NbAu (Cmme, no. 67), (0 0 1) surface by r²SCAN -> r²SCAN ΔE$_{ads}$(H) 0.04 eV, r²SCAN ΔE$_{ads}$(N) 2.55 eV, hydrogen adsorption energy minus nitrogen adsorption energy with the r2SCAN meta-GGA functional -2.505 eV
Mn5Ga2Si (I4/mmm), (114) surface, slab: large by r²SCAN -> r²SCAN ΔE$_{ads}$(H) -0.77 eV, r²SCAN ΔE$_{ads}$(N) -0.69 eV, hydrogen adsorption energy minus nitrogen adsorption energy with the r2SCAN meta-GGA functional -0.08 eV
Ti$_3$InO (Cmcm, no. 63), (1 3 0) surface by r²SCAN -> r²SCAN ΔE$_{ads}$(H) -1.054 eV
YFe$_2$GaC (Cmcm, no. 63), (1 1 2) surface by r²SCAN -> r²SCAN ΔE$_{ads}$(H) -1.022 eV, *CO adsorption energy ΔE from r2SCAN -2.35 eV, r2SCAN adsorption energy of H relative to that of CO 1.33 eV
Hf9W4Co (P63/mmc), (10-10) surface by r²SCAN -> r²SCAN ΔE$_{ads}$(H) -1.34 eV
MgZr4N (C2/c), (100) surface by r²SCAN -> r²SCAN ΔE$_{ads}$(H) -1.18 eV
Zr$_2$TiN$_2$ (C2/m, no. 12), (0 1 0) surface by r²SCAN -> r²SCAN ΔE$_{ads}$(H) -1.04 eV, *OH adsorption energy ΔE from r2SCAN -2.255 eV, r2SCAN adsorption energy of H relative to that of OH 1.21 eV
CaIrO3 (Pnma), (010) surface by r²SCAN -> r²SCAN ΔE$_{ads}$(H) -0.85 eV, *CH$_3$ adsorption energy ΔE from r2SCAN -0.01 eV, r2SCAN adsorption energy of H relative to that of CH$_3$ -0.84 eV